Calculated properties

We ran r²SCAN+SOC on BaSn2Te3 (space group Pmc21) and found that its hole mass (harmonic mean over directions) is 0.717 m_e.
We ran DFT (r2SCAN) on Pt4Se3S (space group P-1) and found that its hole mass (harmonic mean over directions) is 0.685 m_e and its energy of mixing from PtS and PtSe in the P42/m structure is 4.356 meV/atom.
When a sheet of Ga4Se3S (space group C2/m) (1 layer) is calculated with rVV10 (remark: doubtful), the hole mass (harmonic mean over directions) is 2.715 m_e.
We ran r²SCAN+D3(BJ) on Re2SSeTe2 (space group P-1) and found that its hole mass (harmonic mean over directions) is 0.581 m_e.
We ran DFT (r2SCAN) on Li3VO4 (lithium orthovanadate) (space group P2/c) and found that its hole mass (harmonic mean over directions) is 1.420 m_e.
We ran MVS on Mg2Ga2AlVS6Se2 (space group Cm) (remark: doubtful) and found that its hole mass (harmonic mean over directions) is 4.454 m_e.
When NaLiZnTe2 (space group P3m1) is calculated with DFT (r2SCAN), the hole mass (harmonic mean over directions) is 0.463 m_e, the shear modulus (Hill average) is 15.48 GPa, the Young's modulus (Hill average) is 39.18 GPa, the Poisson's ratio (Hill average) is 0.266, the longitudinal speed of sound in a polycrystal is 3.307 km/s and the transverse speed of sound in a polycrystal is 1.868 km/s.
We ran MS-B86bl on Sr3Al3Si2NbO14 (space group P321) (remark: doubtful) and found that its hole mass (harmonic mean over directions) is 2.817 m_e.
We ran HLE17 on AlSiS3 (space group P-31m) and found that its hole mass (harmonic mean over directions) is 1.927 m_e.
We ran DFT (r2SCAN) on NaLi7O8 (space group Imm2) and found that its hole mass (harmonic mean over directions) is 3.450 m_e and its energy of mixing from LiO and NaO in the P42/mnm structure is 14.16 meV/atom.
When CuIn2Se3Cl (space group Cm) is calculated with TM (remark: doubtful), the hole mass (harmonic mean over directions) is 1.108 m_e.
We ran SCAN on Al4PAs2Sb (space group I-4) and found that its hole mass (harmonic mean over directions) is 0.274 m_e.
When KRbCd2F6 (space group Fm-3m) is calculated with WC (remark: doubtful), the hole mass (harmonic mean over directions) is 0.972 m_e.
We ran r²SCAN+D3(BJ) on Na2LiSc6Nb3N12 (space group Fmm2) and found that its hole mass (harmonic mean over directions) is 1.465 m_e, its highest zone-centre vibration of the computed cell is 781.5 cm⁻¹ and its energy of mixing from LiSc2NbN4 and NaSc2NbN4 in the Fmm2 structure is 0.056 meV/atom.
We ran PBEsol+D3 on Al5As3PSb (space group Cm) and found that its hole mass (harmonic mean over directions) is 0.338 m_e.
We ran r²SCAN+rVV10 on ScInS3 (space group Cmc21) and found that its hole mass (harmonic mean over directions) is 0.773 m_e.
We ran DFT-LDA on KTlHgSnTe4 (space group I222) and found that its hole mass (harmonic mean over directions) is 0.732 m_e.
We ran DFT (PBEsol) on CaBi2O6 (space group P-31m) (remark: doubtful) and found that its hole mass (harmonic mean over directions) is 3.534 m_e.
We ran DFT (r2SCAN) on LiSr4B3N6 (space group Im-3m) and found that its hole mass (harmonic mean over directions) is 0.772 m_e.
We ran HLE17 on Mg2CdHgSe4 (space group I-4) and found that its hole mass (harmonic mean over directions) is 0.495 m_e.
When a sheet of In2TeSe (space group P-3m1) (1 layer) is calculated with r²SCAN+rVV10, the hole mass (harmonic mean over directions) is 0.242 m_e.
We ran HISS on a sheet of YBr3 (space group R-3) (1 layer) (remark: doubtful) and found that its hole mass (harmonic mean over directions) is 1.336 m_e.
When CaCu3Si3GeO12 (space group R-3) is calculated with DFT (PBEsol) (remark: doubtful), the hole mass (harmonic mean over directions) is 7.122 m_e.
When Y2In4O9 (space group Cm) is calculated with DFT (PBEsol), the hole mass (harmonic mean over directions) is 1.431 m_e and the energy of mixing from Y2O3 and In2O3 in the C2/m structure is -4.427 meV/atom.